Computed values

Calculations on Zn3LaSi2 (P6/mmm) with DFT (PBE) yield a volume of 18 Å³/atom.